Within PBEsol, KSnP (space group P63mc) is found to have a bulk modulus B_0 of 31 GPa.